DFT results

MACE-MPA-0 (machine-learned potential) predicts that a sheet of NbSe2 (-1.5% biaxial strain in its plane) (remark: without LO-TO splitting) has a top optical phonon of 290 cm⁻¹.
DFT-r2SCAN gives SnCu2Te3 (space group Cc) a density of states within about 0.4 eV of the Fermi level of 0.183 states/eV per atom.
DFT-PBEsol predicts that ordered Hf0.5Zr0.5C (space group R-3m) (+0.8% biaxial strain parallel to (11-20)) has a lattice constant c of 16.20 Å, a density of 9.661 g/cm³, a mean distance to the nearest neighbour of 2.318 Å, a shortest distance from Zr to its first shell of neighbours of 2.336 Å, a longest distance from Zr to its first shell of neighbours of 2.350 Å and a strain normal to the (11-20) plane of -0.408 %.
rev-vdW-DF2 predicts that copper(I) gallium oxide (space group Cmc21) (-0.75% biaxial strain parallel to (001)) has a lattice constant a of 3.201 Å, a lattice constant b of 5.545 Å, a lattice constant c of 10.87 Å, a density of 5.689 g/cm³, a mean distance to the nearest neighbour of 1.905 Å and a shortest distance from O to its first shell of neighbours of 1.829 Å. Measurements on unstrained CuGaO2 (R-3m) find a density of 6.034 g/cm³ (X-ray).
PET-OMAD-S (machine-learned potential) gives GaAl5N6 (space group P3m1) a volume of 11 Å³ per atom.
LAK gives NaH2As3O9 (space group P-1) a calculated smallest direct gap of 3.836 eV.
PET-OMat-S (machine-learned potential) predicts that CGeSi10 (space group Cm) has a volume of 19 Å³ per atom.
DFT (LDA) predicts that GeSi7 (space group R3m) (+1% biaxial strain in the (0001) plane) has a hole mass (harmonic mean over directions) of 0.210 m_e, an energy relative to the unstrained cell of 2.841 meV/atom and a mean in-plane stress, positive in tension of 2.179 GPa.
DFT-PBE predicts that TaBiBa2O6 (space group P4/mmm) has a lattice constant a of 4.321 Å, a lattice constant c of 8.697 Å, a density of 7.779 g/cm³ and a mean distance to the nearest neighbour of 2.271 Å.
PBE+D3(BJ) gives SnHfS2Se2 (space group P3m1) a density of 6.115 g/cm³, a mean distance to the nearest neighbour of 2.608 Å, a lattice constant a of 3.701 Å, a lattice constant c of 11.89 Å and a mean distance from the Hf site to its 6 nearest neighbours of 2.611 Å.
HSEsol gives ordered BaHg0.5Zn0.5O2 (space group P4/mmm) a calculated band gap of 0.8 eV.
AM05 gives ordered Ti1.5Hf1.5C2Si (space group P3m1) a density of states within about 0.4 eV of the Fermi level of 0.279 states/eV per atom.
SevenNet-0 (machine-learned potential) gives HfGe2SiO8 (space group Pm) (-1.6% biaxial strain parallel to (001)) an energy relative to the unstrained cell of 5.348 meV/atom and a mean in-plane stress, positive in tension of -5.309 GPa.
DFT (LDA) predicts that TaP (space group I41md) (-2.4% uniaxial strain along [100]) has an energy relative to the unstrained cell of 7.979 meV/atom and a uniaxial stress, positive in tension of -6.896 GPa.
HSE06@PBE gives Se2S (space group C2) ((001) biaxial strain, ε∥ = -3%, ε⊥ = 0) a calculated smallest direct gap of 1.489 eV.
DFT-PBEsol gives an isolated sheet of ZrPtSSe3 (biaxial in-plane strain ε = -0.75%) a mean distance to the nearest neighbour of 2.501 Å, a height between the outermost atoms of 3.339 Å, a shortest distance from Zr to its first shell of neighbours of 2.487 Å and a longest distance from Zr to its first shell of neighbours of 2.767 Å.